DFT results

formula, space group, case, theory, remark, result
o-HfO2, Pca2_1, "Zr(Hf)–O(i), charge -1, spin 1/2, about C1 symmetry, nucleus: O with 3 Hf at 2.05 to 2.15 Å, 2.48 Å from the atom with the most spin", r²SCAN on HSE06 geometries, this charge is never the stable one; the electron may be partly the host's own; in a test radical the isotropic part was over 25% off the all-electron value, isotropic ¹⁷O hyperfine coupling a -7.73 MHz; axial ¹⁷O hyperfine coupling b (A∥ = a + 2b) -6.30 MHz
m-O2Zr, -, "Sc(Zr)–V(O), charge 0, spin 1/2, on the O site with 3 Zr at a mean 2.09 Å, about C1 symmetry, nucleus: O with 2 Zr at 2.03 to 2.06 Å and 1 Sc at 2.13 Å, 3.62 Å from the atom with the most spin", DD-PBE0 on HSE06 geometries, -, isotropic ¹⁷O hyperfine coupling a -8.87 MHz; axial ¹⁷O hyperfine coupling b (A∥ = a + 2b) -2.18 MHz; quadrupole coupling eQVzz/h of ¹⁷O 0.81 MHz; net spin on the atom (in its Voronoi cell) 0.033 electrons
α-Al2O3, -, "Ca(Al)–Ga(Al), charge 0, spin 1/2, about C1 symmetry, nucleus: O with 2 Al at 1.87 to 1.93 Å, 1 Ga at 1.93 Å and 1 Ca at 2.15 Å, 2.18 Å from the atom with the most spin", HSE06 hybrid DFT, -, isotropic ¹⁷O hyperfine coupling a -61.0 MHz; axial ¹⁷O hyperfine coupling b (A∥ = a + 2b) -61.2 MHz; quadrupole coupling eQVzz/h of ¹⁷O -5.28 MHz; field-gradient asymmetry η 0.31; net spin on the atom (in its Voronoi cell) 0.364 electrons; net s spin on the atom (in its PAW sphere) 0.010 electrons